Calculated properties

We ran ωB97M-V//ωB97X-D3(BJ) on gaseous WCl5(OtBu) (name: (tert-butoxo)pentachlorotungsten) and found that its negative-ion energy change on relaxing from the neutral's geometry is -0.25 eV.